PBEsol on HSE06 geometries gives interstitial Al in α-Al2O3 (R-3c) (charge -2, spin 1/2, about C3 symmetry, nucleus: Al with 3 O at 1.89 Å, part of the defect and with the most spin) (remark: the state is in doubt) a ²⁷Al nuclear quadrupole coupling constant (NQCC) of -27.0 MHz and a Voronoi spin population of the atom of 0.314 electrons.
HSE06 gives an aluminum-on-nitrogen antisite defect in wurtzite aluminum nitride (charge +3, spin 1/2, about C1 symmetry, nucleus: Al with 3 N at 1.83 to 1.87 Å and 1 Al at 2.54 Å, 2.54 Å from the atom with the most spin) (remark: this charge is never the stable one) a ²⁷Al nuclear quadrupole coupling constant (NQCC) of 14.4 MHz, an asymmetry parameter η of 0.31, a Voronoi spin population of the atom of 0.104 electrons, a s-projected spin magnetization within the atom's PAW sphere of 0.011 electrons, a l = 1 component of the spin population in the atom's PAW sphere of 0.027 electrons and a Nd↑ − Nd↓ in the atom's PAW sphere of 0.008 electrons.